With ωB97M-V/C-PCM//B3LYP-D4, we obtain for the aqueous cleavage of the Si-N bond of Si(NH2)2F-NHSiH3 (a cluster model of silicon nitride) by water (helped by NH4⁺) (3 further explicit waters, etchant at 1 mol/L, associative path) (remark: this method missed its lab check; the change with temperature is unreliable; ωB97M-V's Si-N barriers are far below those from measured etch rates) a log10 of the Eyring rate constant per bond (s⁻¹) at 80 °C and 1 M etchant of 3.2.

Calculations on an O atom (bonded to 3 In and 1 Ga; 2.67 Å from the defect) at an O vacancy (charge 0; the missing O was bonded to 1 In and 3 Ga; nearest metals In at 1.5 Å, Ga at 1.6 Å, Ga at 2.7 Å, Ga at 2.7 Å and Ga at 3.1 Å) in amorphous InGaO_x (In/Ga = 1/1) with r²SCAN (remark: not checked against measurements; a learned potential made the glass; includes a lasting rearrangement of the glass; with the core hole its sign may differ) yield an initial-state O 1s core-level binding energy shift relative to the O average in the defect-free film of 0.45 eV and an O 1s binding energy shift in the initial-state approximation, relative to the same atom without the defect of 0.22 eV.

With HSE, we obtain for a single N-for-O substitution in an amorphous oxide with cation composition In:Ga:Zn = 1:1:2 (on the oxygen site formerly bound to gallium at 1.92 Å, zinc at 1.94 and 2.03 Å and indium at 2.20 Å) (remark: a learned potential made the glass; not checked against measurements, and a related check on crystals missed; a single hole may be bound too weakly; one site in one model) an effective correlation energy U of -0.14 eV.

Calculations on the reaction Ir(acac)3* + O* → Ir(acac)2* + CH3C(O)2CHC(CH3)O* on Ir(111) precovered with 5.0 O per nm² (1.61 nm² cell, acac: acetylacetonate) with r²SCAN+rVV10//rev-vdW-DF2 (remark: the same calculation in rev-vdW-DF2 missed its lab check on clean surfaces' barriers; the barrier may be too low, as DFT didn't follow the whole path; the path may rise further; only an estimate, as no saddle converged) yield an Ea relative to separately adsorbed reactants of 2.90 eV.

With r²SCAN+rVV10, we obtain for the ligand transfer O* + SiF4 → O-SiF3* + F*, which hands F to a top Ga atom (originally bonded to 3 O) on clean β-Ga2O3(010) (1.37 nm² surface cell) (remark: the saddle covers only a later part of the step; the surface is metastable, as it has a lower form) a F-Ga separation at the saddle point (bond formed in the reaction) of 1.81 Å, a Si-O separation at the saddle point (bond formed in the reaction) of 1.72 Å, an interatomic Si-F distance in the activated complex (bond cleaved by the reaction) of 2.38 Å and a lower bound on the magnitude of the transition-state imaginary frequency of 109 1/cm.

With r²SCAN+rVV10, we obtain for free-standing 2H-MoSe2 monolayer with an adsorbed Ru atom (remark: the same atoms are lower as another defect; not checked against measurements) a binding energy of the free neutral atom to the sheet (positive if bound) of 2.47 eV.

With rev-vdW-DF2 on r²SCAN+rVV10 geometries, we obtain for the reaction Si-CH3 + H2 → Si-H + CH4 of one molecule with one Si-CH3 bond in porous carbon-doped oxide (SiCOH) with a methyl-to-silicon ratio of 2:3 (Si27C18O45H54 supercell) (lowest of all such bonds tested) (remark: barely checked against measurements; the glass is a bond-switching model; probably about 0.2 eV too low, to judge by coupled cluster on molecules) an E(TS) − E(free molecule) − E(empty glass) of 2.87 eV.

Calculations on the reaction SiCl2(g) → SiCl2* (addition to dangling bonds; the Si atom bridges the two sites) at an atom of a step's edge and a top atom bonded to it (bare Si and bare C) on 4H-SiC(000-1) with bilayer-height steps and H termination away from the reaction site (2.62 nm² surface cell) with r²SCAN+rVV10 (remark: this method missed its lab check on barriers; no saddle was found; the barrier from the intact adsorbed state is unknown) yield an E_act, measured from the start of the reaction coordinate of 0.00 eV.